First-principles data

compound; symmetry; system; functional; remark; result
BiSbSTe2; R3m; sheet, 3 layers; r2SCAN+D3(BJ); doubtful; electron affinity 3.9 eV
Ta2NbC3; P-3m1; (10-10) surface, 10.9 Å film; LDA; doubtful: it includes the strain energy of another functional's geometry; surface energy 4.0 J/m2
AlGa5PN5; Cm, No. 8; -; SevenNet-l3i5 (machine-learned potential); -; volume 13 Å³/atom
GeSi3C3Sn; P3m1, No. 156; -; GGA-PBE; -; bulk modulus 129 GPa